First-principles data

IrO2 (Pa-3), (001) surface, 9.7 Å film by GGA-PBEsol => surface energy 2.05 J/m²
Sc3Cd (P63/mmc), (0001) surface, 15.6 Å film by GGA-PBE => surface energy 1.17 J/m²
intermetallic NiCuAl2(110) (P4/mmm, no. 123), 6.1 Å thick layer by GGA-PBEsol => surface energy 1.51 J/m²
silver tantalum sulfide AgTaS3 (Cmcm, no. 63), (110) face, 13.0 Å thick layer by GGA-PBEsol => surface energy 0.92 J/m²